Computed values

Tm(SeO3)Cl in Pnma was studied in the Bethe-Salpeter equation (on r²SCAN's bands), where its BSE-calculated electron–hole binding energy of the lowest-lying spin-singlet exciton equals 1.694 eV, its exciton singlet–triplet splitting equals 940.0 meV, its lowest bright exciton oscillator strength for optimally polarised light equals 2.95 per nm³, its total oscillator strength of the first bright excitonic transition equals 0.98 per nm³, its energy spacing from the lowest singlet exciton (S$_1$) to the first nondark one equals 0.000 meV and its energy separation from S$_1$ to the first bright excitonic state equals 0.000 meV.
Within the Bethe-Salpeter equation (on r²SCAN's bands), SrAl2As2O7 in R32 is found to have a BSE-calculated electron–hole binding energy of the lowest-lying spin-singlet exciton of 1.397 eV, an energy separation from S$_1$ to the first bright excitonic state of 0.000 meV, an energy spacing from the lowest singlet exciton (S$_1$) to the first nondark one of 0.000 meV, a total oscillator strength of the first bright excitonic transition of 5.45 per nm³, a lowest bright exciton oscillator strength for optimally polarised light of 8.2 per nm³ and an exciton singlet–triplet splitting of 1049.0 meV.
Y2GeO5 in C2/c was studied in the Bethe-Salpeter equation (on r²SCAN's bands), where its BSE-calculated electron–hole binding energy of the lowest-lying spin-singlet exciton equals 0.494 eV, its energy spacing from the lowest singlet exciton (S$_1$) to the first nondark one equals 0.000 meV and its energy separation from S$_1$ to the first bright excitonic state equals 0.000 meV.
orthorhombic Ca$_2$GeS$_4$ in #62 was studied in the Bethe-Salpeter equation (on r²SCAN's bands), where its BSE-calculated electron–hole binding energy of the lowest-lying spin-singlet exciton equals 0.657 eV, its exciton singlet–triplet splitting equals 198.3 meV, its lowest bright exciton oscillator strength for optimally polarised light equals 0.4 per nm³, its total oscillator strength of the first bright excitonic transition equals 0.14 per nm³, its energy spacing from the lowest singlet exciton (S$_1$) to the first nondark one equals 0.000 meV and its energy separation from S$_1$ to the first bright excitonic state equals 352 meV.